First-principles data

At the r²SCAN level, AgCa2O3 (Immm) shows a ΔE_f of -2.1 eV per atom.
According to r²SCAN, F6GeKLi (P312) has a ΔE_f of -3.0 eV per atom.
At the r2SCAN+rVV10 level, ordered K0.5Na0.5BS2 (P-1) shows a ΔE_f of -0.9 eV per atom.
At the r2SCAN+rVV10 level, FeAl2O4 (ferrous aluminate) (I41/amd) shows a ΔE_f of -2.8 eV per atom. When FeAl2O4 (Fd-3m) is measured, the formation enthalpy is -470 kcal/mol (298 K).
At the r²SCAN level, Fe3K2LiSe4 (C2/c) shows a ΔE_f of -0.9 eV per atom.
According to HSE, RbAuSe (Cmcm) has a ΔE_f of -0.8 eV per atom.
At the r2SCAN+D4 level, Ag2BiI3Te (Pm) shows a ΔE_f of -0.3 eV per atom.
At the r2SCAN+rVV10 level, AlS6Zr3 (P321) shows a ΔE_f of -1.6 eV per atom.